1. BiSbTe3 (P2/m), sheet, 1 layer: HSE06 hybrid DFT calculated smallest direct gap 1.361 eV
2. tetragonal lead(II) titanate, In_Pb defect, substituted fraction x = 1/6: DFT (PBEsol) net spin moment of the cell 1 μB, largest spin moment on one atom 0.172 μB
3. (001)-oriented Ta2NbGe3Si3 surface (C2), film thickness 20.1 Å: MACE-MPA-0 (machine-learned potential) surface energy 1.58 J/m²
4. nickel monoarsenide, (11-20)-oriented slab, with a thickness of about 7 Å: r2SCAN meta-GGA density of states within about 0.2 eV of the Fermi level 0.570 states/eV per atom
5. InGaNAs (P3m1): PW91 calculated band gap 0.00 eV
6. KNaLi2Se2 (P4mm), Sb_Se defect (site 1 of 2), substituted fraction x = 1/8: r2SCAN+D3(BJ) (remark: doubtful: it includes the strain energy of another functional's geometry) substitution energy 3.45 eV
7. LaBi3Sc2Al2O12 (P-4): PW91 (remark: doubtful: it includes the strain energy of another functional's geometry) energy of mixing from La2ScAlO6 and Bi2ScAlO6 in the I4/m structure -0.665 meV/atom
8. Cs2NaAlCl6 (Fm-3m), neutral Cl vacancy, 30-atom cell: DFT (PBEsol) net spin moment of the cell 1.001 μB, largest spin moment on one atom 0.158 μB
9. Hf2ZrSe6 (C2/m), two-dimensional crystal, layer count 1: PBE+D3(BJ) ionization potential 5.47 eV
10. Mg3CdO4 (Pm-3m): HSE06 hybrid DFT (remark: doubtful: it includes the strain energy of another functional's geometry) energy of mixing from CdO and MgO in the Fm-3m structure 143.3 meV/atom
11. FeCo2Ni3 (P4mm): r2SCAN meta-GGA net moment 1.43 μB per atom
12. Ga2AlAsSb2 (Imm2): MACE-MPA-0 (machine-learned potential) volume 27.6 Å³ per atom